With r2SCAN+U, we obtain for Fe2AlSb3O12 (Cmmm) a max. atomic moment of 4.03 Bohr magnetons, a J_s of 0.00 T and a ferromagnetic stabilization energy relative to the lowest competing magnetic order of -25.2 meV per magnetic atom.

With r2SCAN+rVV10, we obtain for the thallium molybdenum telluride TlMo3Te3 (P6_3/m) a shear modulus of 25 GPa and a modulus of elasticity in tension of 63 GPa.

Calculations on the strontium calcium sulfide SrCaS2 (R-3m) (temperature: 300) with Boltzmann equation in the hybrid HSE06 yield an average κ_L at room temperature (HSE06, BTE) of 8.03 W m⁻¹ K⁻¹, a κ_L along the lowest-κ_L direction (HSE06, 300 K) of 7.10 W m⁻¹ K⁻¹, a κ_L anisotropy (max/min) at room temperature from the HSE06 phonon BTE of 1.21, an avg. phonon linewidth/frequency (300 K, BTE, HSE06) of 1.05 % and a proportion of lattice thermal conductivity due to interband phonon tunnelling at room temperature (Boltzmann transport, HSE06) of 1.16 %.

Calculations on AgIn2AsS2 (P-4m2) with r²SCAN yield an E_form of -0.5 eV atom⁻¹.

Calculations on the potassium calcium vanadium oxide KCaVO4 (P2_1/c) with HSE06 yield a theoretical E_g (direct) of 5.76 eV, a crystal density of 2.34 g cm⁻³ and an energy relative to the most stable decomposition products of 24 meV atom⁻¹.

Calculations on the (110) surface plane of AgBO2 (silver metaborate) (Cc) with r²SCAN yield a γ_surf of 0.4 J/m2.

With r²SCAN, we obtain for the (01-15) surface plane of CsAuZn intermetallic (R-3m) a WF of 2.2 eV.

Calculations on the chromium technetium oxide Cr2TcO6 (P4_2/mnm) with r2SCAN+U yield an E_form of -2.0 eV atom⁻¹.